At the GLLB-SC level, ordered Hf0.5Ti0.5O2 in I-4m2 (remark: doubtful) shows a reciprocal of the direction-averaged inverse hole effective mass of 3.449 m_e.